Simulation summary

- Fe3Co3Pt4 in P3m1: vdW-DF2 total magnetic moment per atom 1.37 μ_B/atom
- Ni$_{3}$CuCo$_{6}$Ru$_{6}$ in Fmm2: r2SCAN+rVV10 total magnetic moment per atom 0.97 μ_B/atom
- CrCu2ZnN in P4/mmm, -3% biaxial strain in the (001) plane: r²SCAN total magnetic moment per atom 0.61 μ_B/atom
- GaCo$_{6}$MgC$_{2}$ in Fm$\bar{3}$m, spins ferromagnetic: GGA-PBEsol total magnetic moment per atom 0.09 μ_B/atom
- Fe5Sn2Si in Cmmm, +3% uniaxial strain along [010]: GGA-PBEsol (remark: not the ground state) total magnetic moment per atom 0.20 μ_B/atom
- CoTi in P4/mmm, on the lattice of TiIr: WC total magnetic moment per atom 0.00 μ_B/atom
- Fe$_{2}$RuCrP$_{4}$ in Pm: r²SCAN (remark: doubtful) total magnetic moment per atom 0.28 μ_B/atom
- PrMnSi in P4/nmm: GGA-PBEsol total magnetic moment per atom 1.30 μ_B/atom
- Pt$_{4}$MoSe$_{10}$ in C2/m: LDA total magnetic moment per atom 0.08 μ_B/atom
- Mn$_{3}$VTe$_{8}$ in R$\bar{3}$m: HSE total magnetic moment per atom 0.89 μ_B/atom
- Pd$_{7}$CoB$_{4}$ in Amm2: r²SCAN total magnetic moment per atom 0.10 μ_B/atom
- Cr$_{2}$LaSiGeC in P4mm: WC total magnetic moment per atom 0.38 μ_B/atom
- CoAg$_{4}$ in Ibam: r2SCAN-L total magnetic moment per atom 0.33 μ_B/atom
- In$_{3}$MnSr in Pm$\bar{3}$m, -1% uniaxial strain along [001]: LDA total magnetic moment per atom 0.00 μ_B/atom
- MnSiAl$_{2}$ in I4/mmm: LDA total magnetic moment per atom 0.35 μ_B/atom
- Ag$_{2}$Ni$_{3}$Co$_{5}$ in Amm2: r²SCAN total magnetic moment per atom 1.12 μ_B/atom